DFT results

Mo(110) (clean surface), surface Mo atom (bonded to 10 Mo, and to 2 Si of the adsorbate; level with the adsorbate-free surface's top heavy atom) beside reacted Si2Cl6 (split into 2 × ClSi (on Mo) and 4 × Cl (on Mo)), 0.89 nm⁻² coverage | r2SCAN on r2SCAN+rVV10 geometries (remark: other products may be lower) | ground-state q_Bader(Mo) -0.01 e | final-state Bader charge of Mo, including the core-hole charge -0.54 e